Formula & Symmetry & System & Method & Result \\
\hline
Na3O & P-3m1 & - & r2SCAN+rVV10 & least plasma energy over polarisations 0.86 eV; share of sunlight that a flat surface absorbs 53 %; plasmonic quality −ε1/ε2 at 633 nm 0.00; reflectance at 633 nm 38 %; transmittance of daylight through a film 10 nm thick 55 %; contrast of the reflectance between polarisations at 633 nm 2 points \\
NaSb & P4/mmm & - & DFT (r2SCAN) & least plasma energy over polarisations 2.87 eV; share of sunlight that a flat surface absorbs 28 %; plasmonic quality −ε1/ε2 at 250 nm 0.48; reflectance at 250 nm 44 %; transmittance of daylight through a film 10 nm thick 75 %; contrast of the reflectance between polarisations at 250 nm 1 points \\
rutile TaO2 & P42/mnm & - & DFT (r2SCAN) & least plasma energy over polarisations 2.98 eV; share of sunlight that a flat surface absorbs 53 %; transmittance of daylight through a film 200 nm thick 5 % \\
Pd2NiTe2 & Ibam & - & DFT (r2SCAN) & least plasma energy over polarisations 3.46 eV; ratio of the second-greatest to the greatest of the three principal plasma energies 0.88 \\
AuRa & Pm-3m & wavelength: 633, thickness: 10 & DFT (PBEsol) & least plasma energy over polarisations 5.57 eV; ratio of the second-greatest to the greatest of the three principal plasma energies 1; reflectance at 633 nm 48 %; plasmonic quality −ε1/ε2 at 633 nm 0.21; lightness L* 72; redness a* 1 \\
Li6AlSn & P4/mmm & - & DFT (r2SCAN) & least plasma energy over polarisations 5.32 eV; share of sunlight that a flat surface absorbs 30 %; plasmonic quality −ε1/ε2 at 800 nm 3.96; reflectance at 800 nm 89 %; transmittance of daylight through a film 10 nm thick 82 %; contrast of the reflectance between polarisations at 800 nm 2 points \\
HgBa2Te & Fm-3m & wavelength: 800, thickness: 10 & DFT (PBEsol) & least plasma energy over polarisations 3.74 eV; width of the clear window above the lowest plasmon 0.00 eV; reflectance at 800 nm 60 %; plasmonic quality −ε1/ε2 at 800 nm 0.90; lightness L* 46; redness a* 14 \\
ZrBrClF & P21/m & - & DFT (r2SCAN) & least plasma energy over polarisations 0.08 eV; share of sunlight that a flat surface absorbs 69 %; plasmonic quality −ε1/ε2 at 633 nm 0.00; reflectance at 633 nm 36 %; transmittance of daylight through a film 10 nm thick 98 % \\
PbSr3N & Pm-3m & wavelength: 633, thickness: 10 & DFT (PBE) & least plasma energy over polarisations 2.36 eV; width of the clear window above the lowest plasmon 0.00 eV; reflectance at 633 nm 21 %; plasmonic quality −ε1/ε2 at 633 nm 0.00; lightness L* 61; redness a* -4 \\
GeNb3S6 & P63/mcm & - & r2SCAN+rVV10 & least plasma energy over polarisations 0.97 eV; share of sunlight that a flat surface absorbs 65 %; plasmonic quality −ε1/ε2 at 633 nm 0.00; reflectance at 633 nm 40 %; transmittance of daylight through a film 10 nm thick 35 %; contrast of the reflectance between polarisations at 633 nm 6 points \\
Ir2KSb2 & I4/mmm & - & r2SCAN+rVV10 & least plasma energy over polarisations 2.27 eV; share of sunlight that a flat surface absorbs 58 %; ratio of the second-greatest to the greatest of the three principal plasma energies 1; mean absorption of a small sphere in water from 400 to 700 nm 16.4 μm² per μm³ \\
purple plague (Al2Au) & Fm-3m & wavelength: 633, thickness: 10 & DFT (PBEsol) & least plasma energy over polarisations 7.63 eV; ratio of the second-greatest to the greatest of the three principal plasma energies 1; width of the clear window above the lowest plasmon 0.00 eV; reflectance at 633 nm 38 %; plasmonic quality −ε1/ε2 at 633 nm 0.39; lightness L* 60 \\
SrPdP & P-6m2 & - & DFT (r2SCAN) & least plasma energy over polarisations 1.55 eV; share of sunlight that a flat surface absorbs 49 %; plasmonic quality −ε1/ε2 at 800 nm 0.90; reflectance at 800 nm 58 %; transmittance of daylight through a film 10 nm thick 54 %; contrast of the reflectance between polarisations at 800 nm 52 points \\
BaCuSi & P63/mmc & - & DFT (r2SCAN) & least plasma energy over polarisations 2.02 eV; share of sunlight that a flat surface absorbs 44 %; plasmonic quality −ε1/ε2 at 555 nm 0.42; reflectance at 555 nm 59 %; transmittance of daylight through a film 10 nm thick 53 %; contrast of the reflectance between polarisations at 555 nm 28 points \\
Pd4Y3Sr & Im-3m & wavelength: 633, thickness: 10 & DFT (PBEsol) & least plasma energy over polarisations 5.67 eV; ratio of the second-greatest to the greatest of the three principal plasma energies 1; reflectance at 633 nm 57 %; plasmonic quality −ε1/ε2 at 633 nm 0.58; lightness L* 74; redness a* 5 \\
alpha-ThC2 & C2/c & - & DFT (r2SCAN) & least plasma energy over polarisations 3.75 eV; share of sunlight that a flat surface absorbs 31 %; plasmonic quality −ε1/ε2 at 633 nm 0.58; reflectance at 633 nm 71 %; transmittance of daylight through a film 10 nm thick 45 % \\